Task: estimate the r²SCAN result for the recoil ejection of Si from the surface of bare Si(111), with adatoms and rest atoms (2×2) (kick along the outward normal to the Si atom, which has 3 Si-Si bonds to the surface and lies 0.70 Å below the highest atom, 1.54 nm² cell at 0 K).
Answer: mean length of its Si-Si bonds to the surface (before the kick) 2.35 Å